Computed values

r2SCAN ΔSCF on r2SCAN+rVV10 geometries gives a Si atom (in a molecule with no bond to the surface; bonded to 4 O) of intact adsorbed Si(OEt)4 on NH2/NH-terminated β-Si3N4(0001) with 6.0 NH2 nm⁻² and 6.0 NH nm⁻² (coverage 0.67 per nm²) (remark: its lab check passed, but had no case like this) a Si 2p3/2 core-level binding energy (CLBE, from the surface's pre-adsorption vacuum level, aligned to one measured peak) of 106.90 eV, a XPS chemical shift of Si 2p3/2 from the substrate component of 2.23 eV, a Si 2p3/2 BE shift from the substrate line (initial-state part only) of 1.26 eV and a final-state contribution to the Si 2p3/2 core-level shift relative to the substrate peak of 0.97 eV.